Simulation summary

amorphous oxide of In and Zn in the atomic ratio 1:5, O atom (neighbours Zn at 1.98 Å (which has 4 O), Zn at 2.02 Å (4 O), Zn at 2.02 Å (4 O), In at 2.13 Å (4 O); 4.78 Å from the defect) at an O vacancy holding one H (charge 0; as H on metal; the missing O was bonded to 1 In and 3 Zn; nearest metals Zn at 1.9 Å, Zn at 2.2 Å, Zn at 2.2 Å, In at 2.7 Å and Zn at 3.1 Å) by HSE06 on r²SCAN geometries (remark: not checked against measurements; a learned potential made the glass; it may ionize in a larger cell; this form is never the stable one in HSE06) => isotropic ¹⁷O hyperfine coupling -41.6 MHz, principal ¹⁷O hyperfine value (smallest in size) -32.1 MHz, principal ¹⁷O hyperfine value (middle in size) -32.3 MHz, principal ¹⁷O hyperfine value (largest in size) -60.4 MHz
TaTiN₂ [I4₁/amd], Sn on the Ti site, atomically ordered alloy by optB86b-vdW on r²SCAN geometries (remark: not checked against measurements) => solution energy (against bulk Sn and bulk Ti) 6.81 eV
2H-WSe₂, Cl on the Se site next to a Se monovacancy, 2H, measured lattice constants, charge state 0, point group C1 by RPBE => mean distance from Cl to 3 W neighbours (for the defect's Cl) 2.439 Å
baddeleyite-type HfO₂, Hf monovacancy next to the H interstitial, spin-polarized, total moment 0 μB at charge state +1 and 1 μB at charge state 0, not the lowest-energy structure but a metastable one at charge state +1 by HISS (remark: may be a broken-symmetry spin state) => mass-weighted displacement ΔQ between the charge states (+1/0) 3.65 amu^½ Å, largest displacement of an atom between the charge states (+1/0) 0.16 Å
polar orthorhombic (Pca21) Hf0.5Zr0.5O2 with La on 6.25% of the cation sites and Cl on 3.12% of the anion sites, stress-free, one quasi-random Hf15Zr15La2O62Cl2 cell by HSE06 on r²SCAN+rVV10 geometries (remark: not checked against measurements) => theoretical band gap (counting any defect levels) 5.4 eV
O diffusion along the Σ17 (530)[001] symmetric tilt grain boundary in bcc Mo by r²SCAN (remark: this method missed its lab check) => segregation energy from its most stable site in bulk Mo (negative if bound) -2.29 eV
gaseous SiH3(iPr), name: isopropylsilane by binary-encounter-Bethe (BEB) theory on Hartree-Fock orbitals with an ωB97M-V threshold (remark: this method missed its lab check) => peak total electron-impact ionization cross section 12.4 Å²
post-reaction complex of the gas-phase protolysis SiH₃N(CH₃)₂ + H₂O₂ → SiH₃OOH + HN(CH₃)₂, multiplicity: singlet by r²SCAN-D4//ωB97X-D3(BJ) (remark: not checked against measurements) => enthalpy at 298 K relative to the separated reactants -80.4 kJ/mol
a-Si₂N₂O with coverages of 1.7 nm⁻² for NH₂, 3.4 nm⁻² for OH and 3.4 nm⁻² for NH, etch step (*O)Si(OH)3 + H2O(g) + H2O(g) → *OH + H2O(g) + Si(OH)4(g) (H2O breaking the last Si-O back bond, with a second H2O as the proton's relay; once the site has reacted with 2 H2O), at the Si atom initially coordinated to four O atoms at 1.62, 1.62, 1.63 and 1.63 Å, breaking the 1.62 Å bond, 1.18 nm² supercell by r²SCAN+rVV10 (remark: not checked against measurements; its edge-sharing tetrahedra may be unusually reactive; one patch of a glass that a learned potential made; one site of one small amorphous model; the surface is metastable, as it has a lower form) => reaction energy (from the separated reactants to the separated products) 0.87 eV, reaction energy (from the separated reactants to the adsorbed products, before desorption) -0.84 eV, desorption energy of both gaseous products 1.72 eV
W(CH3)6 adsorbed on Si-terminated tetragonal WSi2(112) precovered with 18.5 W per nm², 1.24 nm² cell by rev-vdW-DF2 (remark: an adsorbed state may be short-lived; it may split as it lands; the layer is metastable) => shortest bond from adsorbate W to surface W 2.72 Å, shortest bond from adsorbate C to surface W 2.18 Å, shortest bond from adsorbate H to surface W 2.01 Å, longest W-C bond length within the adsorbate 2.54 Å, longest C-H bond length within the adsorbate 1.17 Å, longest W-H bond length within the adsorbate 2.09 Å
centrosymmetric orthorhombic (Pbcn) HfO₂ with Al dopants on 6.25% and Nb dopants on 6.25% of the metal sites, Hf₂₈Al₂Nb₂O₆₄ SQS supercell, one configuration, matched to the polar phase's (001) plane at 0% biaxial strain, own lowest-energy orientation by r²SCAN+rVV10 => effective coordination number of O 2.9, mean bond length of O 2.075 Å
short-circuited bottom SrRuO₃(001) (SrO-terminated) / tetragonal P4mm PbTiO₃(001) / top Au(001) capacitor, 17 cation planes thick, ending in TiO2, cubic perovskite SrRuO3 and fcc Au strained to fit the film, abrupt single-domain model, polarized away from the top interface, reached by spontaneous reversal from the opposite polarity, planes counted from the interface that the polarization points away from by r²SCAN+rVV10 (remark: not checked against measurements; the top electrode is strained by up to 5.7%) => out-of-plane polar cation-anion offset in cation plane 13 0.23 Å, out-of-plane polar cation-anion offset in cation plane 14 0.28 Å, out-of-plane polar cation-anion offset in cation plane 15 0.22 Å, out-of-plane polar cation-anion offset in cation plane 16 0.28 Å, out-of-plane polar cation-anion offset in cation plane 17 0.18 Å
the reaction AlH(CH3)2* → Al(CH3)2* + H* on Al-terminated γ-TiAl(110) precovered with 17.5 Al per nm², 1.37 nm² cell by r²SCAN+rVV10//rev-vdW-DF2 (remark: the same calculation in rev-vdW-DF2 missed its lab check on clean surfaces' barriers; the slab's lower magnetic state isn't used) => energy of the transition state relative to the gas-phase reactant -0.94 eV, energy of the transition state less that on the clean surface, both relative to the gas 0.85 eV
reaction Hf(MeCp)2(CH3)* → Hf(MeCp)(CH3)* + (MeCp)* on Si-terminated HfSi(210) (axes b < c < a) by rev-vdW-DF2 (remark: this method missed its lab check) => activation barrier from the adsorbed reactant 0.35 eV
reaction 1/3 [CuCl]3(g) + 1/2 chd(g) → Cu(s) + 1/2 C6H6(g) + HCl(g), chd: 1,3-cyclohexadiene by optB88-vdW//rev-vdW-DF2 (remark: this method missed its lab check, putting depositions too far uphill) => electronic reaction energy -0.29 eV, reaction free energy with each gas at 1 bar (200 °C) -0.71 eV, reaction free energy with each gas at 1 bar (300 °C) -0.79 eV, reaction free energy with each gas at 1 bar (400 °C) -0.86 eV
gas-phase reaction of PtCl₂(CO) with H₂S giving the oxidative-addition product PtH(SH)Cl₂(CO) by ωB97X-D3(BJ) (remark: a species has a lower, rearranged form) => reaction entropy at 298 K and 1 bar -147.2 J/(mol K), zero-point contribution to the reaction enthalpy 7.2 kJ/mol
rhombohedral BaTiO3 [R3m], interstitial Zn by r²SCAN with HSE06 band edges (remark: a lower state may be missing; a further charge may be stable) => highest stable charge 2 e, lowest stable charge 0.00 e
zincite (ZnO), Ag on the Zn site next to a Zn monovacancy, overall spin moment 1 μB when the defect charge is 0, 0 μB when it is -1 by r²SCAN (remark: depends on the cell's size) => mass-weighted displacement ΔQ between the charge states (0/-1) 0.87 amu^½ Å, largest displacement of an atom between the charge states (0/-1) 0.05 Å
AlAs [F4̄3m], sulfur on the arsenic sublattice at the As-core 30° Shockley partial dislocation, Burgers vector 1/6⟨112⟩, line along ⟨110⟩, glide plane (111), core structure: glide set, with its core atoms paired along the line, one defect per 16.1 Å of line by HSE06 on r²SCAN geometries (remark: the same calculation in r2SCAN missed its lab check in Si; includes the potential of a charged line, which depends on the cell) => binding energy to the dislocation (positive if they attract, Fermi level at mid-gap, charge -1 at the core and +1 in the bulk) 0.95 eV, binding energy to the dislocation (positive if they attract, charge +1) 0.10 eV
interstitial O near the interface of HfO₂/SiO₂ on Si(001), 0.1 Å into the amorphous SiO2 from interface 2, the first interface of SiO2 with HfO2, bonded to 1 Hf + 1 O + 1 Si at charge 0, bonded to 1 Hf + 1 Si at charge -2 by HSE (remark: one site in one model; its depth differs with its charge; this method missed its lab check) => isotropic O-17 hyperfine coupling of the atom with the most spin (charge state -1) -62.5 MHz
HCHO adsorbed on the Rh(111) surface precovered with 6.0 × 10^14 Cl atoms/cm², periodic surface cell of 1.01 square nanometres by rev-vdW-DF2 => net Bader charge on the adsorbate 0.02 e, work function change on adsorption -0.57 eV, highest harmonic wavenumber of the adsorbate 2998 cm-1
adsorbed ClF₃ on hydroxylated bixbyite-type Y₂O₃(111), 3.1 bridging OH/nm², molecularly adsorbed at 0.52 per nm² by ωB97M-V//r²SCAN+rVV10 (remark: not checked against measurements; at best metastable, as a reacted form is lower in r2SCAN+rVV10) => adsorption energy (negative if bound) -1.91 eV
ZrB2 [P6/mmm], dissolved Si, rich limits set by the pure elements or spontaneous vacancies, ignoring other compounds by r²SCAN (remark: not checked against measurements; may not be converged with the cell's size; this route is in doubt) => equilibrium activation energy of diffusion as an interstitial, from its most stable site (Zr-rich) 11.18 eV, equilibrium activation energy of diffusion as an interstitial, from its most stable site (B-rich) 9.58 eV
amorphous In-Ga-Zn-O (In:Ga:Zn = 2:1:3), pristine by r²SCAN with semicore states (remark: such values missed their lab check; a learned potential made the glass) => mean size of the quadrupole coupling C_Q of ¹⁷O (mean over 7 quenched samples) 3.11 MHz, mean size of the quadrupole coupling C_Q of ¹⁷O (lowest of 7 quenched samples) 2.89 MHz, mean size of the quadrupole coupling C_Q of ¹⁷O (highest of 7 quenched samples) 3.20 MHz, scatter (1σ) of the mean size of the quadrupole coupling C_Q of ¹⁷O (over 7 quenched samples) 0.11 MHz, mean size of the quadrupole coupling C_Q of ⁶⁷Zn (mean over 7 quenched samples) 22.1 MHz, mean size of the quadrupole coupling C_Q of ⁶⁷Zn (lowest of 7 quenched samples) 19.6 MHz
TiSi₂O₆ in non-crystalline form, reaction Ti-O + NH3 → Ti-NH2 + H-O of one molecule with one Ti-O bond, scission of a representative 1.93 Å bond, with 5 O around the attacked titanium and 3 Ti around the leaving oxygen, whose other bonds lie 92° and 128° from it by PBE0-D3(BJ) on r²SCAN+rVV10 geometries (remark: the same calculation in r2SCAN+rVV10 missed its lab check on reaction energies; a learned potential made the glass; other bonds change too; the search is unsure in glasses with a metal) => reaction energy (from the free gas and the empty glass, negative if favourable) 0.27 eV
amorphous oxide of In and Ga in the atomic ratio 3:1, In atom (neighbours O at 2.08, 2.13, 2.14 and 2.16 Å; H at 1.85 Å; nearest metal In at 3.26 Å; 1.85 Å from the defect) at an O vacancy holding one H (charge +1; as H on metal; the missing O was bonded to 4 In; nearest metals In at 1.9 Å, In at 2.3 Å, In at 2.6 Å, In at 2.8 Å and In at 3.3 Å) by LAK ΔSCF on r²SCAN geometries (remark: not checked against measurements; a learned potential made the glass; without the cell's charged background, about 0.2 eV higher per unit of positive charge) => core-level In 3d binding-energy shift (relative to its element's mean in the defect-free film) 0.39 eV
N_O near the SiO₂/GaN polar-face interfaces, GaN(0001̄)/a-SiO₂, N face, interface 2, 1.2 Å into a-SiO₂, site coordinated by 2 Si by HSE (remark: one site in one model) => net spin moment (charge state -1) 0.00 μB, length of the N atom's shortest bond, to Si (charge state -1) 1.713 Å, intrinsic atomic orbital (IAO) charge of the N atom (charge state -1) -1.13 e
α-Al2O3 [R-3c], Y on Al's site next to a vacancy of O, charge +1, spin 1/2, about C1 symmetry by PBEsol on HSE06 geometries => net spin on all the Al atoms 0.47 electrons, net spin on all the O atoms 0.30 electrons, net spin on all the Y atoms 0.23 electrons
reaction Al(N(CH3)2)2(acac)* → Al(N(CH3)2)2* + acac* on Al-terminated NiAl(100), acac: acetylacetonate by rev-vdW-DF2 (remark: this method puts whole depositions too far uphill) => reaction energy (each species adsorbed separately) -0.15 eV
amorphous oxide of In and Ga in the atomic ratio 1:5, O atom (bonded to 3 Ga; 3.56 Å from the defect) at an O vacancy holding two H (charge +2; as one H on metal and a hydroxyl; the missing O was bonded to 3 Ga; nearest metals Ga at 1.9 Å, Ga at 1.9 Å, Ga at 3.1 Å, Ga at 3.8 Å and Ga at 3.9 Å) by r²SCAN (remark: not checked against measurements; a learned potential made the glass; without the cell's charged background, about 0.2 eV higher per unit of positive charge; with the core hole its sign may differ) => initial-state O 1s binding-energy shift (relative to its element's mean in the defect-free film) 0.94 eV, initial-state O 1s binding-energy shift (relative to the same atom without the defect) 0.26 eV
low-cristobalite SiO₂(101) (single-silanol coverage: 4.9 nm⁻²), band of the Si-O stretch of OH bonded to Hf and Si (one mode per cell) at the reacting site before the step O-HfCl3* + glycol → O-HfCl2(OCH2CH2OH)* + HCl (earlier: HfCl4 binds at O-H and loses Cl as HCl), slab model with a cell area of 1.6 nm² by rev-vdW-DF2 (remark: not checked against measurements; less sure, as it couples to atoms that were held) => infrared intensity (per cell, field normal to the surface) 28 km/mol
SiGe (space group F-43m) doped with 3.7×10²⁰ cm⁻³ Be occupying 1.56% of the Si sublattice, neutral dopants arranged periodically in an ordered alloy, fixed undoped r2SCAN cell, without spin-orbit interaction by r²SCAN (remark: not checked against measurements) => Fermi level below the valence band edge (undoped host with as many holes in jellium) 0.295 eV